First-principles data

## NbAs2 (#12), +3% shear deformation between [010] and [100]
LDA results
mean nearest-neighbour distance: 2.575 Å
shortest Nb–neighbor distance in the first coordination shell: 2.628 Å
maximum first-shell bond length around niobium: 3.347 Å